Computed values

1. O-covered Ir(111) (0.25 ML, fcc sites, 2×2), C atom (bonded to 3 H and C) of intact adsorbed (1,3-cyclohexadiene)(methylcyclopentadienyl)iridium, coverage 0.98 per nm²: PBEsol ΔSCF on r2SCAN+rVV10 geometries (remark: not checked against measurements; partly dissociated, with a bond stretched by over 18%; a bond of the surface opens) core-level C 1s binding-energy shift (relative to C bonded to 3 H and C in gaseous Ir(MeCp)(chd), after adding the adsorbate-free surface's work function) -0.55 eV
2. pristine copper (111) substrate, C atom (bonded to 3 H and N) of intact adsorbed HNEtMe, coverage 1.14 per nm²: PBEsol ΔSCF on r2SCAN+rVV10 geometries (remark: not checked against measurements) core-level C 1s binding-energy shift (relative to C bonded to 3 H and N in gaseous HNEtMe, after adding the adsorbate-free surface's work function) -0.70 eV
3. amorphous HfO2 with 6.7 OH per nm², C atom (bonded to 3 H and N; one of 4 alike) of intact adsorbed SiH2(NMe2)2, coverage 0.84 per nm²: PBEsol ΔSCF on r2SCAN+rVV10 geometries (remark: not checked against measurements; one small patch, and a learned potential made the glass) core-level C 1s binding-energy shift (relative to C bonded to 3 H and N in gaseous SiH2(NMe2)2) -1.20 eV
4. Ru(0001)-(2×2) with 0.25 ML of O in hcp sites, C atom (bonded to 2 H and 2 C; one of 2 alike) of intact adsorbed BuPO3H2, coverage 0.57 per nm²: r2SCAN ΔSCF on r2SCAN+rVV10 geometries (remark: not checked against measurements) core-level C 1s binding-energy shift (relative to C bonded to 2 H and 2 C in gaseous BuPO3H2, a mean over 2 such atoms, after adding the adsorbate-free surface's work function) -1.15 eV, initial-state part of the C 1s shift (relative to C bonded to 2 H and 2 C in gaseous BuPO3H2, a mean over 2 such atoms, after adding the adsorbate-free surface's work function) 0.40 eV, final-state (screening) part of the C 1s shift (relative to C bonded to 2 H and 2 C in gaseous BuPO3H2, a mean over 2 such atoms, after adding the adsorbate-free surface's work function) -1.55 eV